Calculated properties

| Compound | Space group | Case | Method | Remark | Largest lasting moment of a d shell in the paramagnet [μB] | Largest instantaneous moment of a d shell [μB] |
|---|---|---|---|---|---|---|
| MnSb4Se7 | C2/m | S substituting for Se (next to 1 Mn and 3 Sb), 1 in 21 | PBEsol+DMFT | not the ground state | 4.763 | 4.790 |
| TaWVC3 | #156 | Ti dopant on a vanadium site, 1 of 4 replaced | PBEsol+DMFT | - | 0.232 | 1.774 |
| CsCl-type CoSi | #221 | Ti dopant on a Co site, x_Ti = 6.25% | PBEsol+DMFT | - | 0.376 | 1.668 |
| (010) Mn2Ca2P2N surface | #12 | 7.4 Å thin film | PBEsol+DMFT | - | 2.465 | 2.910 |